optB88-vdW//rev-vdW-DF2 run on surface reaction Al(CH3)3(ads) + RuCl2(CO)3(ads) → Al(CH3)3Cl(ads) + RuCl(CO)3(ads) on Ru(0001) (remark: the same calculation in rev-vdW-DF2 missed its lab check; only an estimate, as no saddle converged; further bonds break past the saddle) finished: ETS − EIS, with the reactants adsorbed separately as the initial state = 0.48 eV
optB88-vdW//rev-vdW-DF2 run on formation of CH3C(O)CC(CH3)O* + OH* from acac* + O* on the Mo(110) facet, acac: acetylacetonate (remark: the same calculation in rev-vdW-DF2 missed its lab check) finished: ETS − EIS, with the reactants adsorbed separately as the initial state = 1.69 eV